Calculated properties

Task: estimate the GGA-PBEsol result for Ti2C (space group Fd-3m).
Answer: mass density 4.58 g cm⁻³, decomposition energy (negative if stable) 0 meV/atom and density of states at the Fermi level 0.36 per eV per atom

In experiments on GeO2 (amorphous), the optical gap is 5.63 eV.
Task: estimate the DD-r2SCANH with spin-orbit coupling result for GeO2 (space group I-42d).
Answer: calculated band gap 8.19 eV

Q: What does r²SCAN give for GaMoNbC (space group P-3m1)?
A: The shear modulus G is 105 GPa and the Young's modulus is 267 GPa.

Task: estimate the r²SCAN result for Fe6Ga2B (space group P-62m).
Answer: shear modulus G 78 GPa and Young's modulus 202 GPa

Task: estimate the anisotropic Eliashberg theory in PBEsol result for WScC2 (space group I41/amd).
Answer: Tc (aniso. Eliashberg) 7.1 K

As measured, Al3Zr (tetragonal, I4/mmm) has a density of 4.1 g/cm³.
Q: What does r²SCAN give for L12 Al3Zr (space group Pm-3m)?
A: The mass density is 4.19 g cm⁻³, the decomposition energy (negative if stable) is 24 meV/atom, the energy of cohesion is 4.62 eV per atom and the density of states at the Fermi level is 0.42 per eV per atom.

Q: What does r2SCAN+rVV10 give for the (110) surface plane of Bi3Ba4 (space group I-43d)?
A: The surface energy is 0.56 J m⁻².

Q: What does HSE06 give for Cr2SiO4 (space group Fddd)?
A: The calculated smallest valence-to-conduction band separation at the same k-point is 4.17 eV.

Q: What does r2SCAN+rVV10 with independent particles and HSE06's gap, at long wavelengths give for CsAlS2 (space group C2/c)?
A: The long-wavelength birefringence in the independent-particle approximation is 0.002 and the zero-frequency IPA refractive index n(0) is 1.98.

Q: What does LDA against the same mixture relaxed again give for GaNiLi2 (space group F-43m) (compare: mixture)?
A: The formation energy with respect to competing phases (LDA) is -6 meV/atom.

Q: What does r²SCAN give for Ti3CrTe6 (space group R-3)?
A: The shear modulus G is 29 GPa and the Young's modulus is 70 GPa.

Task: estimate the Boltzmann equation in r2SCAN+rVV10, with Se's mass set to 32.1 result for ordered MoSe0.5S1.5 (space group P3m1) (temperature: 300, mass of: Se, mass: 32.1).
Answer: r2SCAN Boltzmann-transport lattice thermal conductivity κ_lat at 300 K, averaged over x, y and z, with the mass of one element artificially changed 63.23 W/mK, maximum directional κL at 300 K from the r2SCAN phonon Boltzmann transport equation with one element's mass modified 93.20 W/mK, κ_lat along the lowest-conductivity axis (T = 300 K, BTE, r²SCAN, mass of one atomic species changed) 3.29 W/mK, ratio of maximum to minimum directional lattice thermal conductivity at 300 K from the Boltzmann transport equation with r2SCAN and an altered atomic mass for one element 28.32, r2SCAN BTE isotope-pure κph at T = 300 K, averaged over directions, with one element assigned a different mass 75.62 W/mK and mean phonon Γ/ω at 300 K (r2SCAN BTE, atomic mass of one species altered) 0.20 %

As measured, SnS (Pnma) has a cohesive energy of 682 kJ/mol, or 3.53 eV per atom (heats of formation). As measured, SnS (orthorhombic, Pnma) has a density of 5.08 g/cm³.
Task: estimate the r2SCAN+rVV10 result for beta-SnS (space group Cmcm).
Answer: mass density 5.25 g cm⁻³, decomposition energy (negative if stable) 23 meV/atom and energy of cohesion 3.77 eV per atom

Task: estimate the r2SCAN+rVV10 result for the (010) surface plane of orthorhombic MoF6.
Answer: surface energy 0.12 J m⁻²

Q: What does r²SCAN give for Ag4TeSe2 (space group C2/m)?
A: The mass density is 6.89 g cm⁻³, the decomposition energy (negative if stable) is 62 meV/atom and the energy of cohesion is 2.74 eV per atom.

Task: estimate the r2SCAN+rVV10 result for Ni2SrGe (space group P63/mmc).
Answer: shear modulus G 38 GPa and Young's modulus 98 GPa

Q: What does r²SCAN give for the (100) surface of LaNiSi2 (space group Cmcm) (no spin)?
A: The WF is 3.76 eV.

Task: estimate the evGW0 result for ordered HgSn0.5Si0.5P2 (space group I-4).
Answer: calculated band gap 1.21 eV

Task: estimate the HSE06 result for AlDyCO (space group R-3m) (remark: 4f levels left out).
Answer: calculated smallest valence-to-conduction band separation at the same k-point 1.77 eV and calculated band gap with SOC 1.14 eV

Q: What does r2SCAN+rVV10 give for KPbPS4 (space group Pnma)?
A: The net magnetic moment μ is 0.00 Bohr magnetons per atom.

Q: What does r²SCAN give for GaNb3C2 (space group P63/mmc)?
A: The shear modulus G is 140 GPa and the Young's modulus is 346 GPa.

Q: What does isotropic Eliashberg theory in r2SCAN give for InHfCu2 (space group Fm-3m)?
A: The isotropic Eliashberg Tc is 0.0 K.

Q: What does HSE06 give for GeW2O8 (space group P2/c)?
A: The net magnetic moment μ is 0.00 Bohr magnetons per atom.

Task: estimate the r²SCAN result for Zr3Co2In3 (space group P-62m).
Answer: calculated band gap 0.00 eV